Simulation summary

formula; space group; system; theory; remark; highest zone-center phonon [cm⁻¹]; experiment
NbTi3N4; Cmmm; -; GFN1-xTB (tight binding); without LO-TO splitting; 511; -
Ca2ZnN2; I4/mmm; -; PBE; without LO-TO splitting; 666; -
cubic SrF2; -; -; PET-OMAD-S (machine-learned potential); without LO-TO splitting; 280; highest zone-centre phonon = 383 cm⁻¹ (fluorite, 300 K)
ε-ZrH2; I4/mmm; under an applied pressure of 5 GPa; PBEsol; without LO-TO splitting; 1342; -